{"formula": "clean InP(110) surface", "case": "surface In atom (bonded to 3 P, and to N of the adsorbate; 0.3 Å below the adsorbate-free surface's top heavy atom) beside intact adsorbed SiMe3(NMe2), adsorption density 0.68 nm⁻²", "xc": "PBEsol ΔSCF on r²SCAN+rVV10 geometries", "remark": "its lab check passed, but had no case like this; its calibration, in a metal, may not carry over", "core-level In 3d5/2 binding energy (from the vacuum level of the adsorbate-free surface, calibrated to one measured line) [eV]": 449.16}
{"formula": "clean (111) facet of bixbyite-structured In2O3", "case": "surface In atom (bonded to 5 O; 0.9 Å below the adsorbate-free surface's top heavy atom) beside intact adsorbed MoF6, adsorption density 0.56 nm⁻²", "xc": "r²SCAN ΔSCF on r²SCAN+rVV10 geometries", "remark": "its lab check passed, but had no case like this; partly dissociated, with a bond stretched by over 18%; its calibration, in a metal, may not carry over; at best metastable, as a reacted form is lower; a bond of the surface opens", "core-level In 3d5/2 binding energy (from the vacuum level of the adsorbate-free surface, calibrated to one measured line) [eV]": 449.43}